* monoclinic HfO2(-111) hydroxylated to 2.3 bridged and 2.3 terminal OH groups/nm², Zn atom (in HOZn; bonded to O, and to 2 O of the surface) of the adsorbed product of the step O-ZnEt* + H2O → O-Zn(OH)* + C2H6 (earlier: ZnEt2 binds at O-H and loses Et as C2H6), θ = 0.76 nm⁻²: HSE06 ΔSCF on r2SCAN+rVV10 geometries (remark: not checked against measurements; the product may have lower forms) chemical shift of the Zn 2p3/2 binding energy relative to Zn bonded to 2 C in gaseous ZnEt2 -0.75 eV
* bare zinc-blende ZnS(110), surface Zn atom (bonded to 3 S, and to Cl of the adsorbate; level with the adsorbate-free surface's top heavy atom) beside reacted SiCl4 (split into Cl3Si (on S and Zn) and Cl (on Zn)), θ = 0.82 nm⁻²: HSE06 ΔSCF on r2SCAN+rVV10 geometries (remark: its lab check passed, but had no case like this; other products may be lower) Zn 2p3/2 chemical shift referenced to the substrate's own Zn 2p3/2 line 0.00 eV
* hydroxylated wurtzite ZnO(10-10), with 3.0 terminal OH, 3.0 bridging OH and 3.0 H2O per nm² of surface, surface Zn atom (bonded to 3 O, and to S of the adsorbate; 1.4 Å below the adsorbate-free surface's top heavy atom) beside reacted EtSH (split into C2H5S (on Zn) and H2O (with OH from the slab, with no bond to the surface)), θ = 0.75 nm⁻²: r2SCAN ΔSCF on r2SCAN+rVV10 geometries (remark: its lab check passed, but had no case like this; other products may be lower) Zn 2p3/2 chemical shift referenced to the substrate's own Zn 2p3/2 line 0.06 eV, initial-state contribution to the Zn 2p3/2 core-level shift relative to the substrate peak 0.19 eV, ΔBE_final(Zn 2p3/2) vs. substrate peak -0.13 eV